Calculated properties

Compound & Space group & System & Method & Remark & Orientationally averaged effective hole mass (harmonic average) [m₀] \\
\hline
Ba$_2$WTeO$_8$ & I$\bar{4}$ & - & PBE & doubtful & 3.678 \\
Mg$_2$SnGeN$_4$ & Pc & (100) biaxial strain, ε = +1.5% & mBJ & - & 0.753 \\